Computed values

HSE06 (partly with r2SCAN force constants) + T-matrix and Boltzmann transport gives S(C) in zinc-blende SiC (+1 charge state with 1 unpaired e⁻, excluding scattering by free carriers) (remark: the same calculation in r2SCAN missed its lab check on dopants that give free carriers; the defect's scattering is probably a little low; leaves out scattering by the defect's spin or reorientation; may not be converged in the phonon mesh) a 300 K lattice thermal conductivity at a defect density of 1E17 cm-3 of 540 W/(m K), a κL at room temperature with 1 × 10¹⁸ defects/cm³ of 532 W/(m K), a κph (T = 300 K, n_def = 1 × 10¹⁹ cm⁻³) of 475 W/(m K), a kph (300 K, defect conc. 1e20 cm⁻³) of 315 W/(m K) and a lattice thermal conductivity (LTC) with 1 × 10^21 defects/cm^3 at room temperature of 160 W/(m K).

HSE06 (partly with r2SCAN force constants) + T-matrix and Boltzmann transport predicts that Fe(i) in GaN (charge state +1, 3 unpaired electrons, free-carrier scattering neglected, defect concentration 1 × 10²⁰ cm⁻³, directionally averaged) (remark: the same calculation in r2SCAN missed its lab check on dopants that give free carriers; the defect's scattering is probably a little low; leaves out scattering by the defect's spin or reorientation) has a lattice thermal conductivity κL at room temperature for a boundary mean free path of 20 nm of 14.9 W/(m K), a lattice thermal conductivity κL at room temperature for a boundary mean free path of 100 nm of 30.7 W/(m K) and a lattice thermal conductivity κL at room temperature for a boundary mean free path of 1000 nm of 59.4 W/(m K).

PBEsol (partly with r2SCAN force constants) + T-matrix and Boltzmann transport gives W(Al) in AlN (charge state +2, 1 unpaired electron, free-carrier scattering neglected, defect concentration 1×10²⁰ cm⁻³, directionally averaged) (remark: the same calculation in r2SCAN missed its lab check on dopants that give free carriers; leaves out scattering by the defect's spin or reorientation; from a small supercell, whose images affect the defect strongly; the force constants are rough; sensitive to a small gap between the defect's levels) a κL (300 K, defect mass perturbation only) of 112 W/(m K).

r2SCAN + T-matrix and Boltzmann transport gives interstitial As in zinc-blende BP (F-43m) (charge +1, no free-carrier scattering, 1e20 defects/cm³) (remark: this method missed its lab check on dopants that give free carriers) a lattice thermal conductivity κL at room temperature for a boundary mean free path of 20 nm of 24.1 W/(m K), a lattice thermal conductivity κL at room temperature for a boundary mean free path of 100 nm of 46.3 W/(m K) and a lattice thermal conductivity κL at room temperature for a boundary mean free path of 1000 nm of 65.0 W/(m K).

r2SCAN + T-matrix and Boltzmann transport gives Mn on In's site in bixbyite In2O3 (Ia-3) (C2-symmetric In site, charge +2, 2 unpaired electrons, no free-carrier scattering, 1e20 defects/cm³) (remark: this method missed its lab check on dopants that give free carriers; the defect's scattering is probably a little low; leaves out scattering by the defect's spin or reorientation; sensitive to a small gap between the defect's levels) a LTC at room temperature with the defect modelled solely by changes in interatomic force constants of 11.8 W/(m K).

r2SCAN + T-matrix and Boltzmann transport gives Ti(In) in InN (defect charge +1, conc. 1E20 cm-3, w/o free-carrier scattering, directional avg.) (remark: this method missed its lab check on dopants that give free carriers) a κL (300 K, defect mass perturbation only) of 77.4 W/(m K).

HSE06 (partly with r2SCAN force constants) + T-matrix and Boltzmann transport gives Be(Ga) in rhombohedral ZnInGaO4 (R3m) (ordered model, q = +1, n_def = 1×10²⁰ cm⁻³, without phonon-carrier scattering) (remark: the same calculation in r2SCAN missed its lab check on dopants that give free carriers; the defect's scattering is probably a little low; the real, disordered material conducts heat much less well) a phonon thermal conductivity normal to the c-axis at room temperature of 20.5 W/(m K) and a κph(300 K) along c of 14.3 W/(m K).

PBEsol (partly with r2SCAN force constants) + T-matrix and Boltzmann transport predicts that Cr(Zn) in ZnO (defect charge +2, spin moment 2 μB, concentration 1·10²⁰ cm⁻³, neglecting scattering by free electrons and holes) (remark: the same calculation in r2SCAN missed its lab check on dopants that give free carriers; the defect's scattering is probably a little low; leaves out scattering by the defect's spin or reorientation) has a phonon thermal conductivity normal to the c-axis at room temperature of 34.8 W/(m K) and a κph(300 K) along c of 37.0 W/(m K).

r2SCAN + T-matrix and Boltzmann transport gives Ca(C) in diamond (C) (neutral, defect concentration 1 × 10²⁰ cm⁻³) (remark: this method missed its lab check; rough, as its electronic state depends on the k-points; sensitive to a small gap between the defect's levels) a κL (300 K, defect mass perturbation only) of 808 W/(m K) and a LTC at room temperature with the defect modelled solely by changes in interatomic force constants of 574 W/(m K).

PBEsol (partly with r2SCAN force constants) + T-matrix and Boltzmann transport gives As(Si) in β-Si3N4 (P6_3/m) (1×10²⁰ cm⁻³ defects in the -3 charge state, As displaced on relaxation into an interstitial–vacancy-like pair, without phonon–carrier scattering) (remark: the same calculation in r2SCAN missed its lab check on dopants that give free carriers; the defect's scattering is probably a little low; this method makes the pure crystal's conductivity far too high) a phonon thermal conductivity normal to the c-axis at room temperature of 40.6 W/(m K) and a κph(300 K) along c of 64.5 W/(m K).

PBEsol (partly with r2SCAN force constants) + T-matrix and Boltzmann transport gives Se on O's site in alpha-Al2O3 (R-3c) (charge +4, Se relaxed off the site, like an interstitial beside a vacancy, no free-carrier scattering, 1e20 defects/cm³) (remark: the same calculation in r2SCAN missed its lab check on dopants that give free carriers; the defect's scattering is probably a little low) a phonon thermal conductivity normal to the c-axis at room temperature of 21.3 W/(m K) and a κph(300 K) along c of 21.7 W/(m K).

PBEsol (partly with r2SCAN force constants) + T-matrix and Boltzmann transport gives Mn(Ga) in monoclinic Ga2O3 (Ga(oct) site, charge state 0, spin S = 4/2, [defect] = 1 × 10²⁰ cm⁻³, directional average) (remark: the same calculation in r2SCAN missed its lab check; leaves out scattering by the defect's spin or reorientation) a lattice thermal conductivity κL at room temperature for a boundary mean free path of 20 nm of 5.60 W/(m K), a lattice thermal conductivity κL at room temperature for a boundary mean free path of 100 nm of 9.03 W/(m K) and a lattice thermal conductivity κL at room temperature for a boundary mean free path of 1000 nm of 13.5 W/(m K).

r2SCAN + T-matrix and Boltzmann transport predicts that Cr(Hf) in m-HfO2 (charge state -1, 3 unpaired electrons, free-carrier scattering neglected, defect concentration 1 × 10²⁰ cm⁻³, directionally averaged) (remark: this method missed its lab check on dopants that give free carriers; leaves out scattering by the defect's spin or reorientation; the host's anharmonic force constants fit less well than usual) has a κL (300 K, defect mass perturbation only) of 12.3 W/(m K).

PBEsol (partly with r2SCAN force constants) + T-matrix and Boltzmann transport gives interstitial F in zinc-blende AlAs (F-43m) (charge -1, no free-carrier scattering, 1e20 defects/cm³) (remark: the same calculation in r2SCAN missed its lab check on dopants that give free carriers; the defect's scattering is probably a little low) a κ_lat at room temperature with defect-induced IFC changes alone (defect mass set to zero) of 36.3 W/(m K).

HSE06 (partly with r2SCAN force constants) + T-matrix and Boltzmann transport gives Ag on Ge's site in zinc-blende GeSi (F-43m) (ordered model, charge -1, no free-carrier scattering, 1e20 defects/cm³) (remark: the same calculation in r2SCAN missed its lab check on dopants that give free carriers; rough, as its electronic state depends on the k-points; the real, disordered material conducts heat much less well; the force constants are rough) a lattice thermal conductivity κL at room temperature for a boundary mean free path of 20 nm of 6.99 W/(m K), a lattice thermal conductivity κL at room temperature for a boundary mean free path of 100 nm of 12.5 W/(m K) and a lattice thermal conductivity κL at room temperature for a boundary mean free path of 1000 nm of 18.2 W/(m K).

r2SCAN + T-matrix and Boltzmann transport gives As on Zn's site in zinc-blende ZnSe (F-43m) (charge +1, no free-carrier scattering, 1e20 defects/cm³) (remark: this method missed its lab check on dopants that give free carriers; the defect's scattering is probably a little low) a LTC at room temperature with the defect modelled solely by changes in interatomic force constants of 10.8 W/(m K).

HSE06 (partly with r2SCAN force constants) + T-matrix and Boltzmann transport gives Ti(i) in GaAs (charge state +1, 3 unpaired electrons, free-carrier scattering neglected) (remark: the same calculation in r2SCAN missed its lab check on dopants that give free carriers; the defect's scattering is probably a little low; leaves out scattering by the defect's spin or reorientation) a 300 K lattice thermal conductivity at a defect density of 1E17 cm-3 of 46.2 W/(m K), a κL at room temperature with 1 × 10¹⁸ defects/cm³ of 45.9 W/(m K), a κph (T = 300 K, n_def = 1 × 10¹⁹ cm⁻³) of 43.3 W/(m K), a kph (300 K, defect conc. 1e20 cm⁻³) of 30.9 W/(m K) and a lattice thermal conductivity (LTC) with 1 × 10^21 defects/cm^3 at room temperature of 14.3 W/(m K).